Calculated properties

Task: estimate the r²SCAN+SOC result for a magnesium-for-indium substitution (Mg_In) in Cu2In [Fd-3m] (substituted fraction x = 1/8) (remark: doubtful).
Answer: density of states within about 0.4 eV of the Fermi energy 0.321 states/eV per atom

Task: estimate the HSE06 hybrid DFT result for a lanthanum-for-calcium substitution (La_Ca) in Sr3CaZn4 [P4/mmm] (substituted fraction x = 1/4).
Answer: density of states within about 0.4 eV of the Fermi energy 0.612 states/eV per atom

Q: What does HSE06 hybrid DFT give for a neutral Sn-on-Pt antisite (8-fold site) in Pt2Ni3Sn4 [P3m1] (36-atom cell)?
A: The density of states within about 0.4 eV of the Fermi energy is 0.341 states/eV per atom.

Q: What does DFT (PBEsol) give for a neutral germanium vacancy defect (Vac_Ge) (4-fold site) in Ru3Ge7 [Im-3m] (40 atoms per supercell)?
A: The density of states within about 0.4 eV of the Fermi energy is 0.482 states/eV per atom.

Task: estimate the HSE06 hybrid DFT result for an yttrium-for-calcium substitution (Y_Ca) in CaAl3Ge [P1] (substituted fraction x = 1/5).
Answer: density of states within about 0.4 eV of the Fermi energy 0.327 states/eV per atom

Q: What does HSE06 hybrid DFT give for a tungsten-for-molybdenum substitution (W_Mo) (site 1 of 3) in Mo3VS3Te5 [P1] (substituted fraction x = 1/6)?
A: The density of states within about 0.4 eV of the Fermi energy is 0.226 states/eV per atom.

Q: What does r²SCAN+rVV10 give for a neutral interstitial copper atom (Cu_i) in IrCoPbO6 [P312] (27 atoms per supercell) (remark: doubtful: the cells may be in different spin or electronic states, so their differences needn't come from the stated change)?
A: The density of states within about 0.4 eV of the Fermi energy is 0.409 states/eV per atom.

Q: What does BEEF-vdW give for a gadolinium-for-zirconium substitution (Gd_Zr) in ZrTiSe4 [P2/m] (substituted fraction x = 1/4)?
A: The density of states within about 0.4 eV of the Fermi energy is 0.265 states/eV per atom, the DOS spin polarization near EF is 2.96 %, the net spin magnetic moment per cell is 6.877 μ_B and the highest spin magnetic moment among all atomic sites is 6.738 μ_B.